First-principles data

Ba2In2Ga in C2/m
functional: r2SCAN
CIE 1976 lightness: 71
CIE 1976 a* coordinate: 3
b* coordinate in CIELAB colour space: -2
C*: 4

InPd<sub>2</sub>Ta in P4/mmm
functional: r2SCAN
formation energy: -0.4 eV atom⁻¹

Au<sub>3</sub>SnSr in I4mm
functional: r2SCAN
atomic volume: 24 Å³ per atom

Fr2WI6 in Fm-3m
functional: r2SCAN+U+rVV10
abs(m<sub>spin</sub>) on W (SOC): 1.58 μ_B

C<sub>7</sub>Sc<sub>4</sub> in P2<sub>1</sub>/c
functional: r2SCAN
volume-normalised absorption cross-section of a small spherical particle in water over 400–700 nm: 13 μm²/μm³
volume-normalised absorption cross-section of a small spherical particle in water over 700–1350 nm: 2.6 μm²/μm³

BrCs<sub>2</sub>I<sub>5</sub>Nb in I4mm
functional: r2SCAN+rVV10
ab-plane effective electron mass: 1.7 m_0
m<sub>e</sub>* along c: 0.95 m_0

BaMgN<sub>3</sub>Ta in Cmcm
functional: r2SCAN
average Bader volume per Ba atom: 23.4 Å3
average Bader volume per Mg atom: 5.1 Å3
average Bader volume per Ta atom: 10.6 Å3
average Bader volume per N atom: 16.3 Å3

AlGeP in P3m1
functional: HSE06
calculated minimum direct energy gap: 1.77 eV
calculated electronic band gap E<sub>g</sub> with SOC included: 1.21 eV